Computed values

r²SCAN+D3(BJ) predicts that a neutral vacant gallium site (site 5 of 5) in InGa5Te6 (Cm, #8) (36-atom cell, from the pure elements) (remark: doubtful: it includes the strain energy of another functional's geometry) has a formation energy of 2.4 eV. DFT (PBE) predicts that a (11-20) thin film of CoCu (about 7 Å thick, with Ni for the outermost Co) has a work function of 4.4 eV. DFT (PBEsol) gives Sc3SnC (Pm-3m) a lattice constant a of 4.484 Å. When it is measured, a = 4.516 Å (cubic antiperovskite). DFT (r2SCAN) predicts that a neutral Se vacancy (site 2 of 4) in AgFeGa4Se8 (C2) (28-atom cell, from the pure elements) (remark: doubtful: it includes the strain energy of another functional's geometry) has a formation energy of 1.8 eV. DFT (r2SCAN) gives InVO3 (Pnma, #62) (remark: doubtful: it includes the strain energy of another functional's geometry) a formation energy of -2.2 eV/atom. DFT (PBE) predicts that MnNiTi2O6 (R3, #146) has a lattice constant a of 5.096 Å and a lattice constant c of 14.08 Å. DFT (LDA) predicts that nitrogen-site hydrogen in TaNbCN (P3m1, #156) (25% H) has a density of states within about 0.4 eV of the Fermi level of 0.448 states/eV per atom. DFT (LDA) gives bismuth oxyselenide (100) (I4/mmm, #139) (3.9 Å film) an ionization energy of 5.2 eV. In the lab, Bi2O2Se (I4/mmm) shows an ionisation energy of 5.1 eV (n-type, valence band level). DFT (PBEsol) gives a neutral vacant zinc site in Mg2ZnO3 (P-3m1, #164) (24-atom cell) a net spin moment of the cell of 2 μB and a largest spin moment on one atom of 0.218 μB. optB88-vdW predicts that Al6As2PSb3 (Cm, #8) has a mean electron effective mass of 0.11 m_e. DFT (PBE) predicts that Cu2TlSe2 (100) (I4/mmm, #139) (7.6 Å film) has a work function of 5.0 eV. DFT (r2SCAN) predicts that lanthanum-site barium in lanthanum yttrium oxide (P-3m1, #164) (1 in 6) has a net spin moment of the cell of 1 μB and a largest spin moment on one atom of 0.176 μB.